First-principles data

Q: What does GGA-PBE give for rhombohedral Sb in R-3m (+1.5% uniaxial strain along [11-20], other dimensions held)?
A: The lowest zone-centre optic mode frequency (negative when imaginary) is 97.97 cm⁻¹.

Q: What does SevenNet-l3i5 (machine-learned potential) give for TiIr3O8 in C2/m, monoclinic (+3.6% strain along [010], no Poisson relaxation)?
A: The E_strain is 19.60 meV/atom and the σ (uniaxial, tension positive) is 15.92 GPa.

When SiTi (Pnma) is measured, the formation enthalpy is -39.2 kcal/mol (298 K).
Q: What does MS2 give for SiTi in I-4m2, tetragonal (remark: doubtful: it includes the strain energy of another functional's geometry)?
A: The E_form is -0.19 eV/atom.

Task: estimate the PET-MAD-S 1.6 (machine-learned potential) result for layered perovskite Sr2MoO4 (-1.2% uniaxial strain parallel to [110]).
Answer: volume 14.0 Å³/atom

Task: estimate the GGA-PBE result for CoNi4Si10 in C2/m, monoclinic (+3% uniaxial strain parallel to [010]).
Answer: longest Si bond length in the first coordination shell 2.738 Å and average lateral strain -0.918 %

Task: estimate the GFN1-xTB (tight binding) result for Si3C2Ge in Cm.
Answer: theoretical min. direct gap 0.820 eV

Q: What does PBE+D3 give for ordered Sn0.5Si0.5O2 in I-4, tetragonal?
A: The theoretical min. direct gap is 3.397 eV.

Task: estimate the SCAN result for YReOs2Si2 in Cmmm.
Answer: theoretical E_gap 0.00 eV

In experiments on TiC (NaCl structure, Fm-3m), the bulk modulus is 242 GPa (from elastic constants).
Task: estimate the GFN1-xTB (tight binding) result for B3 TiC.
Answer: incompressibility 184 GPa

Task: estimate the GGA-PBEsol result for FeCoB2 in P2_1/m, monoclinic (+2.4% biaxial strain parallel to (010)).
Answer: volume 7.8 Å³/atom

Q: What does HSE06@PBE give for CaGeF4 in P4/nmm?
A: The theoretical min. direct gap is 5.426 eV.

Task: estimate the DFT-LDA result for antifluorite Ir2P.
Answer: E_form -0.42 eV/atom